Computed values

We ran GGA-PBEsol on TiCu2Se2Te in Imm2 (+3% (001) biaxial strain) (remark: doubtful: the gap is so narrow that the bands may be inverted) and found that its electron effective mass is 0.80 m_0.
We ran PBEsol+D3(BJ) on C3H9ClPb in P21/m and found that its electron effective mass is 0.69 m_0.
We ran GGA-PBEsol on ZnPb3STe3 in R3m (in the unit cell of Cd3ZnSTe3) (remark: doubtful: a control may not isolate what it is meant to, or may not be quite as described) and found that its electron effective mass is 0.31 m_0.
When InBiSe2Te in R-3m is calculated with mBEEF, the electron effective mass is 0.30 m_0.
We ran LDA on Al2InP3 in C2/m (under 0.5 GPa) (remark: doubtful) and found that its electron effective mass is 0.23 m_0.
We ran GGA-PBEsol on AuAgBa4O6 in Cmcm (under 20 GPa) (remark: doubtful: the result may have an error that comes from the set-up or the analysis) and found that its electron effective mass is 0.61 m_0.
When Na2Cr2O7 in C2/m is calculated with GGA-PBEsol (remark: doubtful), the electron effective mass is 3.68 m_0.
When Al2InB2Sb4P in Imm2 (in the unit cell of InAl2B2Sb4As) is calculated with vdW-DF-C09 (remark: doubtful), the electron effective mass is 0.19 m_0.
When RhTeCl in C2/m is calculated with HSE06+D3 (remark: doubtful), the electron effective mass is 0.45 m_0.
When AlGa7Te2Se6 in P3m1 (uniaxial [1-100] strain of +2%) is calculated with GLLB-SC (remark: doubtful), the electron effective mass is 0.45 m_0.
We ran GGA-PBEsol on La4Cu4O4SSe3 in P4mm (+0.8% uniaxial strain along [110]) and found that its electron effective mass is 0.55 m_0.
We ran SCAN+rVV10 on Sr6TeS4Se in C2/m (under 0.5 GPa) (remark: doubtful) and found that its electron effective mass is 0.40 m_0.
When PbCdTl2S4 in I-42m is calculated with HSE06, the electron effective mass is 0.47 m_0.
We ran LDA on C4H4O2 in P21 (under 1.5 GPa) and found that its electron effective mass is 1.70 m_0.
We ran TASK on Cd4STe3 in P-43m (in the unit cell of Hg4STe3) and found that its electron effective mass is 0.15 m_0.
We ran N12 on Ag2MgSiTe4 in I-42m (uniaxial ε_[110] = -1.5%, ε_⊥ = 0) and found that its electron effective mass is 0.11 m_0.